Simulation summary

CdMnSe2 (Cm), (010) in-plane biaxial strain of -0.8%; PET-OMat-S (machine-learned potential); energy relative to the unstrained cell 0.670 meV/atom; mean in-plane stress, positive in tension -0.478 GPa
CrTi2VC4 (C2/m), +1.6% biaxial strain in the (100) plane; GFN1-xTB (tight binding); energy relative to the unstrained cell 6.789 meV/atom; mean in-plane stress, positive in tension 6.187 GPa
Sr2TiNbO6 (I4/m), +1% uniaxial strain along [100]; MACE-MPA-0 (machine-learned potential); energy relative to the unstrained cell 0.831 meV/atom; uniaxial stress, positive in tension 2.039 GPa
Mg2HfSiO6 (R3), [0001] axis strained by +2.4%, remaining dimensions unchanged; DFT-PBE; energy relative to the unstrained cell 3.918 meV/atom; uniaxial stress, positive in tension 5.413 GPa
YSc2In2N5 (R-3m), +1.6% biaxial strain in (0001), no Poisson relaxation; PET-OMAD-S (machine-learned potential); energy relative to the unstrained cell 8.443 meV/atom; mean in-plane stress, positive in tension 6.612 GPa
IrPtGeSi (Pm), (010) in-plane biaxial strain of +0.5%; PET-OMat-S (machine-learned potential); energy relative to the unstrained cell 0.535 meV/atom; mean in-plane stress, positive in tension 1.056 GPa
V2H (I41/amd), (001) in-plane biaxial strain of -2%; MACE-MPA-0 (machine-learned potential); energy relative to the unstrained cell 6.688 meV/atom; mean in-plane stress, positive in tension -5.417 GPa
RuCoNi2Si8 (P2/m), (001) in-plane biaxial strain of -3%; PET-OMat-S (machine-learned potential); energy relative to the unstrained cell 13.59 meV/atom; mean in-plane stress, positive in tension -4.981 GPa
InSb (Pmmn), -1% uniaxial strain along [010]; DFT-PBE (remark: doubtful); energy relative to the unstrained cell 1.022 meV/atom
alpha-PbO2-type SnO2 (Pbcn), -1.5% uniaxial strain along [100]; rigid-ion Morse (force field); energy relative to the unstrained cell 1.514 meV/atom; uniaxial stress, positive in tension -2.695 GPa
AlB2N2P (Imm2), (001) in-plane biaxial strain of -2.4%; SevenNet-l3i5 (machine-learned potential) (remark: doubtful: it relaxed to a cell whose proportions differ from the given one's by over 8%); energy relative to the unstrained cell 9.927 meV/atom; mean in-plane stress, positive in tension -4.866 GPa
TiNiSi (F-43m), (110) in-plane biaxial strain of -2.4%; PET-MAD-S 1.6 (machine-learned potential); energy relative to the unstrained cell 19.05 meV/atom; mean in-plane stress, positive in tension -9.515 GPa
CdZnO2 (P3m1), -1% [0001] uniaxial strain; PET-OMat-S+D3(BJ) (machine-learned potential); energy relative to the unstrained cell 0.591 meV/atom; uniaxial stress, positive in tension -1.312 GPa
RbAlO2 (Fd-3m), (111) in-plane biaxial strain of +1.6%; PET-OMAD-S (machine-learned potential); energy relative to the unstrained cell 5.330 meV/atom; mean in-plane stress, positive in tension 3.201 GPa
hexagonal WSi2, -3.6% biaxial strain in (0001), no Poisson relaxation; PET-OMat-S (machine-learned potential); energy relative to the unstrained cell 61.18 meV/atom; mean in-plane stress, positive in tension -22.40 GPa
Pt8GeSi7 (Pm), (100) in-plane biaxial strain of +3%; SevenNet-0 (machine-learned potential); energy relative to the unstrained cell 10.10 meV/atom; mean in-plane stress, positive in tension 3.419 GPa
tetragonal ZrO2, -2.4% biaxial strain in (001), no Poisson relaxation; MACE-MPA-0 (machine-learned potential); energy relative to the unstrained cell 23.73 meV/atom; mean in-plane stress, positive in tension -14.26 GPa
zinc blende ZnS, (111) in-plane biaxial strain of -1%; MS2; energy relative to the unstrained cell 2.335 meV/atom; mean in-plane stress, positive in tension -1.619 GPa
CaPd2As2 (I4/mmm), (001) in-plane biaxial strain of -3%; DFT-PBEsol (remark: doubtful); energy relative to the unstrained cell 12.67 meV/atom
fcc Ir (Fm-3m), -0.75% biaxial strain in the (111) plane; MEAM (force field); energy relative to the unstrained cell 4.218 meV/atom; mean in-plane stress, positive in tension -6.494 GPa
RuO2 (P42/mnm), (001) in-plane biaxial strain of -1%; GFN1-xTB (tight binding); energy relative to the unstrained cell 1.809 meV/atom; mean in-plane stress, positive in tension -3.121 GPa
InGa4As2Sb3 (I-4m2), (001) in-plane biaxial strain of +0.8%; PET-OMAD-S+D3(BJ) (machine-learned potential); energy relative to the unstrained cell 0.737 meV/atom; mean in-plane stress, positive in tension 0.554 GPa
Ba2SrTi3O9 (Amm2), (001) in-plane biaxial strain of +1.2%; DFT-PBEsol; energy relative to the unstrained cell 3.746 meV/atom; mean in-plane stress, positive in tension 4.070 GPa
PbGeSSe (Pmn21), +4.5% shear strain between [001] and [100]; PET-OMAD-S (machine-learned potential); energy relative to the unstrained cell 7.891 meV/atom; shear stress 2.336 GPa
InAl3O6 (R3), +1.5% biaxial strain in the (10-10) plane, other dimensions held; DFT-PBEsol; energy relative to the unstrained cell 6.206 meV/atom; mean in-plane stress, positive in tension 7.005 GPa
GeSi2O6 (C222), +1.5% [010] uniaxial strain; DFT-PBE; energy relative to the unstrained cell 0.799 meV/atom; uniaxial stress, positive in tension 1.243 GPa
VSSe, two-dimensional (2D) nanosheet, -0.5% in-plane biaxial strain; PET-OMat-S (machine-learned potential); energy relative to the unstrained cell 0.474 meV/atom; mean in-plane stress, positive in tension -0.495 N/m
TiGePTe2, two-dimensional (2D) nanosheet, -1% in-plane biaxial strain; PET-OMat-S (machine-learned potential); energy relative to the unstrained cell 1.242 meV/atom; mean in-plane stress, positive in tension -0.846 N/m
FeB-type TiSi (Pnma), (001) in-plane biaxial strain of +1.2%; DFT-r2SCAN; energy relative to the unstrained cell 3.981 meV/atom; mean in-plane stress, positive in tension 3.810 GPa
LiInO2 (I41/amd), +3.6% biaxial strain in (001), no Poisson relaxation; DFT (LDA); energy relative to the unstrained cell 26.56 meV/atom; mean in-plane stress, positive in tension 9.964 GPa
YGaN2 (P3m1), +2.4% biaxial strain in (0001), no Poisson relaxation; DFT-HSE06 (remark: doubtful: it includes the strain energy of another functional's geometry); energy relative to the unstrained cell 10.17 meV/atom
rock salt InN, -2.25% biaxial strain in (001), no Poisson relaxation; GFN1-xTB (tight binding); energy relative to the unstrained cell 15.16 meV/atom; mean in-plane stress, positive in tension -8.390 GPa